low-density amorphous InGaZnO4 (4.75 g/cm³) with one O atom replaced by N, charge +1, as N bonded to an O, with O bonded to Ga at 1.92 Å, Ga at 1.96 Å, Zn at 2.41 Å, and N bonded to Zn at 1.88 Å, Ga at 2.00 Å, In at 2.32 Å / DFT-r2SCAN (remark: a learned potential made the glass) / bond length d(O-N): 1.546 angstrom / highest local vibrational mode frequency of the defect (harmonic, frozen host): 754 cm-1 / Bader effective charge of that O: -0.94 e / Bader effective charge of that N: -0.87 e
inward diffusion of O at the Si-terminated C54-TiSi2(111) surface, axes a < b < c, the most weakly bound atom of an adsorbed layer of 4.4 O atoms/nm² (3 per cell), with the others left on the surface, from its most stable site on the surface to that up to 2.15 Å deep / rev-vdW-DF2 (remark: not checked against measurements; the clean surface is partly reconstructed) / overall activation barrier Ea (not ZPE-corrected): 1.44 eV / barrier zero-point correction ΔZPE: -0.01 eV / pre-exponential factor at 300 °C: 5.3e+12 s⁻¹
Ge (Fd-3m) with Bi on 3.12% of the Ge sites (1.4×10²¹ cm⁻³), periodic array of neutral dopants, at the undoped r2SCAN lattice, no spin-orbit coupling, conduction band edge taken at L / DFT-r2SCAN (remark: not checked against measurements) / free-electron count per dopant: 1
Ir/Ta(110) (single adatom, 3% biaxial tensile strain) / r²SCAN+rVV10 (remark: not checked against measurements; the program warned about an electronic state) / hopping diffusion barrier E_hop along the lowest-barrier direction: 0.837 eV
gas-phase reaction AlH2Br → AlH2 + Br / a collision-limit estimate on PBE0-D3(BJ) with Lindemann falloff (remark: not checked against measurements) / log10 of an upper bound on the rate constant in s⁻¹ at 300 °C, in 100 Pa of N2: -25.8
loss of one F ligand from Al(CH3CH(CH2)CH3)F2* to form Al(CH3CH(CH2)CH3)F* and F* on Al3Ta(110) with Al termination / harmonic transition-state theory on RPBE//rev-vdW-DF2 / log10(kf/s⁻¹) at 200 °C: 6.0 / log10(kf/s⁻¹) at 300 °C: 7.3 / log10(kf/s⁻¹) at 400 °C: 8.2 / log10 of the backward rate constant in site⁻¹ s⁻¹ at 300 °C and unit coverages: 12.4 / log10 of the reactive sticking coefficient at 300 °C: -0.3
AlF(N(CH3)2)2 adsorbed on the mixed Al–Co termination of CoAl(110) / r²SCAN+rVV10//rev-vdW-DF2 (remark: the same calculation in rev-vdW-DF2 missed its lab check; the slab's lower magnetic state isn't used) / adsorption energy E_ads (negative = bound): -2.70 eV / energy of formation from Al(s), CH4(g), NH3(g), HF(g) and H2(g): -0.26 eV
gas-phase dissociation Ti(vinyl)Cl3 → Ti(vinyl)Cl2 + Cl / ωB97M-V//ωB97X-D3(BJ) (remark: not checked against measurements) / bond dissociation energy at 0 K: 3.81 eV